{"compound": "O12P3RbSn2", "space_group": "R-3, No. 148", "system": "Sb at the Sn position, 6c lattice site at (0, 0, 0.34) in reduced coordinates", "method": "HSE06", "transition level above valence band (+1/-1) [eV]": 3.87, "transition level below conduction band (+1/-1) [eV]": 1.83}
{"compound": "beta-Ga2O3", "system": "H–Be complex (H_i–Be_Ga)", "method": "HSE06", "remark": "shallow levels aren't counted", "highest stable charge [e]": 1, "lowest stable charge [e]": 0}
{"compound": "MgTe2Zn", "space_group": "P-4m2, No. 115", "system": "N at the Te position", "method": "HSE06", "remark": "further charges may be stable", "transition level above valence band (0/-1) [eV]": 0.10, "transition level below conduction band (0/-1) [eV]": 2.44}
{"compound": "CaO6Pb2U", "space_group": "P21/c, No. 14", "system": "(10-1) face, O termination above O, from the bulk band edges", "method": "r2SCAN", "ionization potential [eV]": 5.67}
{"compound": "η-carbide-type Cu3OTi3", "system": "(110) face, Ti2Cu3O termination above Cu and, on the other side, Cu termination above 2 Ti", "method": "r2SCAN", "mean surface energy [J/m²]": 1.96, "mean tensile surface stress averaged over directions [N/m]": 1.4}
{"compound": "CdSi0.65Sn0.35As2", "space_group": "I-42d, No. 122", "system": "random solid solution", "method": "r²SCAN+rVV10", "mean nearest neighbour distances (Sn–As) [Å]": 2.59, "mean nearest neighbour distances (Si–As) [Å]": 2.37}
{"compound": "Pd2PTe2", "space_group": "P63/mmc", "method": "r²SCAN+rVV10", "exfoliation energy [meV/Å²]": 29.7, "exfoliation energy [meV/atom]": 77, "exfoliation energy without relaxing the layer [meV/Å²]": 37.8, "layer states at Fermi level [per eV per atom]": 0.54, "layer work function [eV]": 4.62}
{"compound": "Ca10F2O24P3V3", "space_group": "P-6, No. 174", "system": "(10-11) face, O termination above a half-occupied layer of Ca, O, O and CaVO, from the bulk band edges", "method": "HSE06", "electron affinity [eV]": 1.98}
{"compound": "BaCuSe3Y", "space_group": "Cmcm, No. 63", "system": "Zr at the Y position", "method": "r²SCAN+rVV10 with HSE06 band edges", "remark": "further charges may be stable", "transition level above valence band (+1/0) [eV]": 1.39, "transition level below conduction band (+1/0) [eV]": 0.39}
{"compound": "B12Hf", "space_group": "Fm-3m, No. 225", "system": "(111) face, 6 B termination above 3 B and, on the other side, 3 B termination above Hf", "method": "r2SCAN", "mean surface energy [J/m²]": 2.97, "mean tensile surface stress averaged over directions [N/m]": 1.8}
{"compound": "AuRuTe4", "space_group": "P2/m, No. 10", "system": "(100) face, Te termination above Te and AuRu", "method": "r²SCAN+rVV10", "tensile surface stress averaged over directions [N/m]": 0.8}
{"compound": "diamond cubic Si", "space_group": "Fd-3m", "system": "Pt on Si's site", "method": "r²SCAN with HSE06 band edges", "unpaired electrons (charge +1)": 1, "unpaired electrons (charge 0)": 0.00, "unpaired electrons (charge -1)": 1}
{"compound": "Ag2CdSSe3Sn", "space_group": "Cm, No. 8", "system": "vanadium at the Sn position", "method": "r²SCAN+rVV10 with HSE06 band edges", "unpaired electrons (charge +1)": 0.00, "unpaired electrons (charge 0)": 1}
{"compound": "monoclinic HfO2", "system": "N at the O position, Wyck. 4e, frac. coords [0.43, 0.17, 0.66]", "method": "r²SCAN with HSE06 band edges", "unpaired electrons (charge +3)": 0.00, "unpaired electrons (charge +2)": 1, "unpaired electrons (charge +1)": 0.00, "unpaired electrons (charge 0)": 1, "unpaired electrons (charge -1)": 0.00}
{"compound": "C2MnN2S2", "space_group": "C2/m, No. 12", "method": "HSE06", "calculated layer band gap [eV]": 3.75}
{"compound": "CuPS5Ta", "space_group": "P-1, No. 2", "method": "HSE06", "calculated layer band gap [eV]": 1.42}